DFT results

PBE gives Cd2InKTe4 [I-42m] a volume per atom of 40.4 Å3/atom.